DFT results

β-Si3N4(0001) with 6.0 F and 6.0 NH per nm², Hf atom (in C4H12HfO4; bonded to 4 O, and to F of the surface) of reacted Hf(OMe)4 (turned into C4H12FHfO4 (with F from the slab, on Si)), areal coverage of 0.67 per square nanometer by HSE06 ΔSCF on r2SCAN+rVV10 geometries (remark: its lab check passed, but had no case like this; its calibration, in a metal, may not carry over; other products may be lower; less sure for a transition metal in a compound) => binding energy Eb of the hafnium 4f7/2 level with respect to the vacuum level of the surface without adsorbates (calibrated to one measured line) 21.45 eV
Al on In's site near the interface of amorphous HfO2 on amorphous In3GaZn2O8, 3.3 Å into the amorphous In3GaZn2O8 from interface 1 by DFT-HSE06 (remark: one site in one model; a metastable level; the glass itself may hold the carrier; this method missed its lab check) => +1/0 trap level above the valence band edge of amorphous In₃GaZn₂O₈ 0.18 eV
gas-phase reaction W(NMe2)5 → W(NMe2)4 + NMe2 by r2SCAN-D4//PBE0-D3(BJ) (remark: not checked against measurements) => bond strength as the dissociation enthalpy at T = 298 K 198.1 kJ mol⁻¹
clean copper (111) surface, tetraisopropoxohafnium adsorbed on a full inhibitor layer of butanethiol (bound by BuSH → C4H9S* + ½ H2; 6.1 per nm²), less one molecule per cell,, supercell area 1.48 nm², p_gas = 10 Pa by transition-state theory on rev-vdW-DF2//r2SCAN+rVV10 (remark: not checked against measurements; with estimated vibrations) => log10 θeq of the intact molecule at 250 °C, neglecting reactions -9.6
amorphous SiO2 with 4.1 OH per nm², etch step (*O)2SiF2 + H2(g) → (*O)SiHF2 + *OH (H2 breaking the Si-O back bond; once the site has reacted with 1 HF), at the Si that starts bonded to F at 1.57, F at 1.58, O at 1.60 and O at 1.61 Å, whose 1.61 Å bond breaks, 1.45 nm² cell by rev-vdW-DF2//r2SCAN+rVV10 (remark: not checked against measurements; one patch of a glass that a learned potential made; one site of one small amorphous model; the surface is metastable, as it has a lower form) => reactant adsorption energy (negative if bound) -0.04 eV, reaction energy from separated reactants to product 0.70 eV, product energy relative to the separated reactants at the best site found 0.60 eV
gas-phase dissociative electron attachment e⁻ + VCl3(SMe) → VCl2(SMe) + Cl⁻ by PBE0-D3(BJ)//ωB97X-D3(BJ) (remark: not checked against measurements) => thermodynamic threshold energy at 0 K -0.22 eV
COOH* → CO* + OH* on Ni/Si-terminated NiSi(111) by RPBE//rev-vdW-DF2 => transition-state energy relative to the adsorbed reactant 0.51 eV
reaction [HfCl₂(OH)₂(H₂O)₂](aq) ⇌ [HfCl₂(OH)₃(H₂O)]⁻(aq) + H⁺(aq) by r2SCAN-D4/SMD//B3LYP-D4 with 12 explicit outer waters (remark: the same calculation in ωB97M-V/SMD missed its lab check; the method's mean absolute error on like measurements is 2.6 log units) => −log₁₀ Ka (T = 25 °C) 2.1
Ge(100)-(2×1), with one H on each dimer atom, etch step (*Ge)GeF3 + HF(g) + HF(g) → *GeH + GeF4(g) + HF(g) (HF breaking the last Ge-Ge back bond, with a second HF as the proton's relay; once the site has reacted with 2 HF), 1.28 nm² cell by r2SCAN+rVV10 (remark: may include the relief of strain in an etched pit; other bonds change too) => post-reaction outward dipole of the simulation cell minus that of the pre-reaction surface (any gas-phase product excluded) 0.44 e Å
AlB2-type B₂Sc, single-crystalline, (0001) top surface, I ∥ [112̄0], specularity parameter p = 0 at all surfaces by r2SCAN + a Boltzmann size-effect model (remark: not checked against measurements; its bulk resistivity comes from a calculation that missed its lab check) => resistivity of a 5 nm wide square wire at 295 K 27.0 μΩ-cm, resistivity of a 10 nm wide square wire at 295 K 17.5 μΩ-cm, resistivity of a 20 nm wide square wire at 295 K 12.7 μΩ-cm
gas-phase reaction SiCl2(OiPr)2 → SiCl(OiPr)2 + Cl by CCSD(T)//PBE0-D3(BJ) => bond strength as the dissociation enthalpy at T = 298 K 482.5 kJ mol⁻¹
SiI₂ on Si-terminated NbSi₂(101̄2) by r2SCAN+rVV10//rev-vdW-DF2 (remark: the same calculation in rev-vdW-DF2 missed its lab check on binding energies; the surface itself rearranges; some starts fell apart, so it may be short-lived) => harmonic-oscillator adsorption free energy at 10 Pa, 200 °C -1.50 eV, harmonic-oscillator adsorption free energy at 10 Pa, 300 °C -1.23 eV, harmonic-oscillator adsorption free energy at 10 Pa, 400 °C -0.97 eV